Simulation summary

At the DD-RSH-CAM with spin-orbit coupling level, MgCd3Te4 in Amm2 shows a calculated excess of the least direct gap over the band gap by DD-RSH-CAM of 0.00 eV.